DFT results

| compound | symmetry | system | theory | remark | result |
|---|---|---|---|---|---|
| MgCu2O3 | Pmmn | F substituting for O (5-fold site), 16.7% F | DFT-PBEsol | - | electronic density of states near the Fermi level (within about 0.4 eV) 0.458 states/eV per atom |
| LaYBi | P4/nmm | - | r2SCAN+D3(BJ) | - | electronic density of states near the Fermi level (within about 0.4 eV) 0.884 states/eV per atom |
| Ta4CoAl | P4/mcc | neutral O interstitial defect (O_i), 24-atom simulation cell | optPBE-vdW | - | electronic density of states near the Fermi level (within about 0.4 eV) 0.820 states/eV per atom |
| HfZr3SiN2 | C2 | - | DFT-r2SCAN | - | electronic density of states near the Fermi level (within about 0.4 eV) 0.501 states/eV per atom |
| Ta2TiCr3P3 | Amm2 | - | optB88-vdW | - | electronic density of states near the Fermi level (within about 0.4 eV) 0.594 states/eV per atom; mixing energy relative to TaCrP and TiCrP in the P-62m structure -22.52 meV per atom |
| Mg4Pt2GaSi | P-6m2 | neutral Ga-on-Mg antisite (next to 3 Ga, 4 Mg and 4 Pt), 32-atom cell | M11-L | - | electronic density of states near the Fermi level (within about 0.4 eV) 0.190 states/eV per atom |
| Ta4Nb2Mo | Cmmm | - | DFT-HSE06 | - | electronic density of states near the Fermi level (within about 0.4 eV) 0.668 states/eV per atom; Voigt–Reuss–Hill shear modulus 55.76 GPa; polycrystalline Young's modulus (Hill) 153.4 GPa; highest Gamma-point phonon wavenumber of the calculated cell 323.6 cm-1; mixing energy relative to Ta4Nb3 and Ta4Mo3 in the P6/mmm structure -11.36 meV per atom; ν_VRH 0.376 |
| Ta5Mo | C2/m | - | DFT-HSE06 | - | electronic density of states near the Fermi level (within about 0.4 eV) 0.825 states/eV per atom |
| Mg3Sc4Rh | P4/mmm | - | DFT-PBEsol | - | electronic density of states near the Fermi level (within about 0.4 eV) 0.948 states/eV per atom; spin polarisation in the vicinity of the Fermi level 2.39 %; largest atomic spin magnetic moment 0.085 μ_B |
| TiNi3Si8 | C2/m | substitutional Sb impurity at the Si site (SbSi) (site 2 of 4), substituted fraction x = 1/24 | DFT-HSE06 | - | electronic density of states near the Fermi level (within about 0.4 eV) 0.334 states/eV per atom |
| Mg2RuCoSb2 | C2/c | substitutional Al impurity at the Co site (AlCo), substituted fraction x = 1/4 | DFT-PBEsol | - | electronic density of states near the Fermi level (within about 0.4 eV) 0.544 states/eV per atom; spin polarisation in the vicinity of the Fermi level -1.48 %; total magnetic moment per cell 0.745 μ_B; largest atomic spin magnetic moment 0.474 μ_B |
| ZrPt5Zn4 | P4/mmm | neutral Zn vacancy (site 1 of 2), 40-atom cell | GAM | - | electronic density of states near the Fermi level (within about 0.4 eV) 0.378 states/eV per atom |
| Sr2AgGa | P21/m | - | DFT-PBEsol | - | electronic density of states near the Fermi level (within about 0.4 eV) 0.756 states/eV per atom |
| KV3Sb5 | P6/mmm | neutral vanadium vacancy defect (Va_V), 27-atom simulation cell | DFT-r2SCAN | - | electronic density of states near the Fermi level (within about 0.4 eV) 0.513 states/eV per atom |
| Mg2CoSn | P63/mmc | - | DFT-r2SCAN | - | electronic density of states near the Fermi level (within about 0.4 eV) 0.625 states/eV per atom |
| ThIr2Ge2 | P4/nmm | neutral Ir vacancy defect (VIr) (5-fold site), 40-atom simulation cell | DFT-HSE06 | - | electronic density of states near the Fermi level (within about 0.4 eV) 0.372 states/eV per atom |
| InGa2AlAs4 | C2/m | neutral In-on-Ga antisite, 32-atom cell | DFT-PBEsol | - | electronic density of states near the Fermi level (within about 0.4 eV) 0.377 states/eV per atom |
| Rh6PtGa | C2/m | neutral antisite Ga on the Rh sublattice (GaRh) (next to 2 Ga, 2 Pt and 8 Rh), 32-atom simulation cell | DFT-PBEsol | - | electronic density of states near the Fermi level (within about 0.4 eV) 1.137 states/eV per atom |
| IrSn | P-3m1 | substitutional Pb impurity at the Ir site (PbIr), substituted fraction x = 1/18 | r2SCAN+SOC | - | electronic density of states near the Fermi level (within about 0.4 eV) 0.442 states/eV per atom |
| Sr3Pd4Bi2Sb2 | P-3m1 | - | DFT-PBEsol | - | electronic density of states near the Fermi level (within about 0.4 eV) 0.354 states/eV per atom; Voigt–Reuss–Hill shear modulus 26.93 GPa; polycrystalline Young's modulus (Hill) 70.79 GPa; C11 120.0 GPa; C12 61.10 GPa; C13 40.44 GPa |
| CeFe2P2 | I4/mmm | substitutional La impurity at the Ce site (LaCe), substituted fraction x = 1/5 | mBEEF | - | electronic density of states near the Fermi level (within about 0.4 eV) 0.958 states/eV per atom |
| Nb3VRu4 | P4/mmm | neutral vanadium vacancy defect (Va_V), 32-atom simulation cell | r2SCAN+rVV10 | - | electronic density of states near the Fermi level (within about 0.4 eV) 0.851 states/eV per atom |
| SrY3Zn4 | P4/mmm | neutral Y vacancy defect (VY) (site 3 of 3), 32-atom simulation cell | r2SCAN+rVV10 | - | electronic density of states near the Fermi level (within about 0.4 eV) 0.631 states/eV per atom |
| SnGe11 | C222 | neutral Ge vacancy defect (VGe) (site 1 of 5), 24-atom simulation cell | DFT-HSE06 | - | electronic density of states near the Fermi level (within about 0.4 eV) 0.143 states/eV per atom |
| CsUAgSe3 | Cmcm | neutral U vacancy defect (VU), 36-atom simulation cell | DFT-PBEsol | - | electronic density of states near the Fermi level (within about 0.4 eV) 0.689 states/eV per atom; spin polarisation in the vicinity of the Fermi level 92.87 %; total magnetic moment per cell 6 μ_B; largest atomic spin magnetic moment 1.688 μ_B |
| CaAuBi | Cmc21 | neutral Au vacancy defect (VAu), 24-atom simulation cell | HSEsol | doubtful: the average over energy may be far from the value at the Fermi level itself, and can even change the other way | electronic density of states near the Fermi level (within about 0.4 eV) 0.133 states/eV per atom |
| Y3AuAl3Si2 | P31m | neutral Al vacancy defect (VAl), 54-atom simulation cell | TM | - | electronic density of states near the Fermi level (within about 0.4 eV) 0.434 states/eV per atom |
| WAl5 | P6322 | substitutional Y impurity at the W site (YW), substituted fraction x = 1/8 | DFT-r2SCAN | - | electronic density of states near the Fermi level (within about 0.4 eV) 0.246 states/eV per atom |
| Ta4Nb2C3 | P3m1 | substitutional P impurity at the C site (PC) (site 1 of 3), substituted fraction x = 1/12 | r2SCAN+SOC | - | electronic density of states near the Fermi level (within about 0.4 eV) 0.314 states/eV per atom |
| MgLu3Rh3ZnCu | Pm | - | BEEF-vdW | - | electronic density of states near the Fermi level (within about 0.4 eV) 0.450 states/eV per atom |
| HfRhPdSn | F-43m | neutral Pd vacancy, 32-atom cell | DFT-HSE06 | - | electronic density of states near the Fermi level (within about 0.4 eV) 0.458 states/eV per atom |
| Mg14YSn | Amm2 | substitutional Ag impurity at the Mg site (AgMg) (site 4 of 7), substituted fraction x = 1/42 | DFT (LDA) | - | electronic density of states near the Fermi level (within about 0.4 eV) 0.425 states/eV per atom |